Calculations on CaEuAu2Bi2 (P3m1) with r2SCAN+rVV10 yield a Ca 3d contribution to N(E_F) in states per eV per Ca atom of 0.032, a Eu 5d contribution to N(E_F) in states per eV per Eu atom of 0.055, a Eu 4f contribution to N(E_F) in states per eV per Eu atom of 0.076, an Au 5d contribution to N(E_F) in states per eV per Au atom of 0.014, a Bi 6s contribution to N(E_F) in states per eV per Bi atom of 0.008 and a Bi 6p contribution to N(E_F) in states per eV per Bi atom of 0.066.

Calculations on Ca2Pt3Cu (P63/mmc) with r2SCAN yield a Ca 3d contribution to N(E_F) in states per eV per Ca atom of 0.26, a Pt 5d contribution to N(E_F) in states per eV per Pt atom of 0.34 and a Cu 3d contribution to N(E_F) in states per eV per Cu atom of 0.15.

Calculations on Sc8Fe2Ag (Imm2) with r2SCAN yield a Sc 3d contribution to N(E_F) in states per eV per Sc atom of 0.69, a Fe 3d contribution to N(E_F) in states per eV per Fe atom of 0.44 and an Ag 4d contribution to N(E_F) in states per eV per Ag atom of 0.033.

With r2SCAN, we obtain for Ca6BiO8 (Fm-3m) a Ca 3d contribution to N(E_F) in states per eV per Ca atom of 0.032, a Bi 6s contribution to N(E_F) in states per eV per Bi atom of 0.81, a Bi 6p contribution to N(E_F) in states per eV per Bi atom of 0.002 and an O 2p contribution to N(E_F) in states per eV per O atom of 0.25.

Calculations on LaMg2 (P6/mmm) with r2SCAN yield a La 5d contribution to N(E_F) in states per eV per La atom of 1.43 and a La 4f contribution to N(E_F) in states per eV per La atom of 0.15.

With r2SCAN, we obtain for Rh2AuBe3 (P4/mmm) a Rh 4d contribution to N(E_F) in states per eV per Rh atom of 0.27 and an Au 5d contribution to N(E_F) in states per eV per Au atom of 0.081.

With r2SCAN, we obtain for CaScAs (P4/nmm) a Ca 3d contribution to N(E_F) in states per eV per Ca atom of 0.17, a Sc 3d contribution to N(E_F) in states per eV per Sc atom of 0.54, an As 4s contribution to N(E_F) in states per eV per As atom of 0.008 and an As 4p contribution to N(E_F) in states per eV per As atom of 0.081.

With r2SCAN, we obtain for La2CoIrN (P4/mmm) a La 5d contribution to N(E_F) in states per eV per La atom of 0.17, a La 4f contribution to N(E_F) in states per eV per La atom of 0.034, a Co 3d contribution to N(E_F) in states per eV per Co atom of 0.72, an Ir 5d contribution to N(E_F) in states per eV per Ir atom of 0.35 and a N 2p contribution to N(E_F) in states per eV per N atom of 0.091.

Calculations on RuIr5B4 (C2/m) with r2SCAN yield a Ru 4d contribution to N(E_F) in states per eV per Ru atom of 0.42, an Ir 5d contribution to N(E_F) in states per eV per Ir atom of 0.40 and a B 2p contribution to N(E_F) in states per eV per B atom of 0.067.

Calculations on La2In3 (P4/mbm) with r2SCAN yield a La 5d contribution to N(E_F) in states per eV per La atom of 0.87, a La 4f contribution to N(E_F) in states per eV per La atom of 0.085, an In 5s contribution to N(E_F) in states per eV per In atom of 0.048 and an In 5p contribution to N(E_F) in states per eV per In atom of 0.33.

With r2SCAN, we obtain for ZnGa5Sn (P4/mmm) a Zn 3d contribution to N(E_F) in states per eV per Zn atom of 0.013, a Ga 4s contribution to N(E_F) in states per eV per Ga atom of 0.12, a Ga 4p contribution to N(E_F) in states per eV per Ga atom of 0.25, a Sn 5s contribution to N(E_F) in states per eV per Sn atom of 0.089 and a Sn 5p contribution to N(E_F) in states per eV per Sn atom of 0.38.

With r2SCAN, we obtain for Y3ScSi2 (Immm) an Y 4d contribution to N(E_F) in states per eV per Y atom of 0.70, a Sc 3d contribution to N(E_F) in states per eV per Sc atom of 0.84 and a Si 3p contribution to N(E_F) in states per eV per Si atom of 0.15.

With r2SCAN, we obtain for TmAsS (Pnma) a Tm 5d contribution to N(E_F) in states per eV per Tm atom of 0.003, an As 4s contribution to N(E_F) in states per eV per As atom of 0.003, an As 4p contribution to N(E_F) in states per eV per As atom of 0.020 and a S 3p contribution to N(E_F) in states per eV per S atom of 0.001.

With r2SCAN+rVV10, we obtain for Sr4Pd3Bi8 (P-4m2) a Sr 4d contribution to N(E_F) in states per eV per Sr atom of 0.45, a Pd 4d contribution to N(E_F) in states per eV per Pd atom of 0.35, a Bi 6s contribution to N(E_F) in states per eV per Bi atom of 0.023 and a Bi 6p contribution to N(E_F) in states per eV per Bi atom of 0.68.

Calculations on Bi5Cu2O12 (C2/m) with r2SCAN+U yield a Bi 6s contribution to N(E_F) in states per eV per Bi atom of 0.15, a Bi 6p contribution to N(E_F) in states per eV per Bi atom of 0.026, a Cu 3d contribution to N(E_F) in states per eV per Cu atom of 0.11 and an O 2p contribution to N(E_F) in states per eV per O atom of 0.24.

With r2SCAN, we obtain for Sr2Cu2Ga (C2/c) a Sr 4d contribution to N(E_F) in states per eV per Sr atom of 0.57, a Cu 3d contribution to N(E_F) in states per eV per Cu atom of 0.12, a Ga 4s contribution to N(E_F) in states per eV per Ga atom of 0.024 and a Ga 4p contribution to N(E_F) in states per eV per Ga atom of 0.94.

With r2SCAN, we obtain for hexagonal CuS a Cu 3d contribution to N(E_F) in states per eV per Cu atom of 0.24 and a S 3p contribution to N(E_F) in states per eV per S atom of 0.29.

With r2SCAN, we obtain for La3InGa2 (P4/mmm) a La 5d contribution to N(E_F) in states per eV per La atom of 0.52, a La 4f contribution to N(E_F) in states per eV per La atom of 0.066, an In 5s contribution to N(E_F) in states per eV per In atom of 0.034, an In 5p contribution to N(E_F) in states per eV per In atom of 0.23, a Ga 4s contribution to N(E_F) in states per eV per Ga atom of 0.035 and a Ga 4p contribution to N(E_F) in states per eV per Ga atom of 0.24.

Calculations on Cs3Ag2LaF9 (P-3m1) with r2SCAN yield an Ag 4d contribution to N(E_F) in states per eV per Ag atom of 1.00, a La 5d contribution to N(E_F) in states per eV per La atom of 0.018, a La 4f contribution to N(E_F) in states per eV per La atom of 0.010 and a F 2p contribution to N(E_F) in states per eV per F atom of 0.12.

Calculations on In11S16 (P-4m2) with r2SCAN yield an In 5s contribution to N(E_F) in states per eV per In atom of 0.14, an In 5p contribution to N(E_F) in states per eV per In atom of 0.058 and a S 3p contribution to N(E_F) in states per eV per S atom of 0.067.

Calculations on Cr2Ir3Zn (P4/mmm) with r2SCAN yield a Cr 3d contribution to N(E_F) in states per eV per Cr atom of 0.84, an Ir 5d contribution to N(E_F) in states per eV per Ir atom of 0.65 and a Zn 3d contribution to N(E_F) in states per eV per Zn atom of 0.016.

Calculations on Zr4TaZn5 (P4/mmm) with r2SCAN yield a Zr 4d contribution to N(E_F) in states per eV per Zr atom of 0.39, a Ta 5d contribution to N(E_F) in states per eV per Ta atom of 0.58 and a Zn 3d contribution to N(E_F) in states per eV per Zn atom of 0.006.

Calculations on ScMgHfZr3 (P2_1/m) with r2SCAN yield a Sc 3d contribution to N(E_F) in states per eV per Sc atom of 0.79, a Hf 5d contribution to N(E_F) in states per eV per Hf atom of 0.72 and a Zr 4d contribution to N(E_F) in states per eV per Zr atom of 0.77.

Calculations on TaNb6Bi (Pm-3) with r2SCAN yield a Ta 5d contribution to N(E_F) in states per eV per Ta atom of 0.58, a Nb 4d contribution to N(E_F) in states per eV per Nb atom of 0.47, a Bi 6s contribution to N(E_F) in states per eV per Bi atom of 0.008 and a Bi 6p contribution to N(E_F) in states per eV per Bi atom of 0.030.